formula  symmetry  case  method  result
Zr2TiGeO8  #8  (100) plane strained biaxially by +3%  PET-OMAD-S (machine-learned potential)  strain energy per atom 14.21 meV atom⁻¹; average in-plane stress (tensile positive) 5.514 GPa
InAlO3  #161  +1.5% (0001) biaxial strain, out-of-plane dimension fixed  GGA-PBE  strain energy per atom 6.596 meV atom⁻¹; average in-plane stress (tensile positive) 6.908 GPa
MgZnO2  Pmc21  +2% uniaxial strain along [100]  rigid-ion Morse (force field)  strain energy per atom 1.235 meV atom⁻¹; tension-positive uniaxial stress 1.647 GPa
HfW3C2  P63/mmc  -1% biaxial strain in the (0001) plane  PET-OMAD-S (machine-learned potential)  strain energy per atom 2.579 meV atom⁻¹; average in-plane stress (tensile positive) -3.132 GPa
CoNi3Si8  P4/mmm  +3.38% shear strain between [110] and [001]  PET-OMat-S (machine-learned potential)  strain energy per atom 2.853 meV atom⁻¹; shear stress τ 2.030 GPa
GeSi5N8  #6  (001) plane strained biaxially by +0.8%  GFN1-xTB (tight binding)  strain energy per atom 1.498 meV atom⁻¹; average in-plane stress (tensile positive) 2.550 GPa
Ta2O5  #65  under uniaxial strain of -1.5% in the [001] direction  MACE-MPA-0 (machine-learned potential)  strain energy per atom 6.655 meV atom⁻¹; tension-positive uniaxial stress -10.27 GPa
FeCo2Ni  #123  +1% (100) biaxial strain, out-of-plane dimension fixed  PET-OMat-S (machine-learned potential)  strain energy per atom 2.581 meV atom⁻¹; average in-plane stress (tensile positive) 3.651 GPa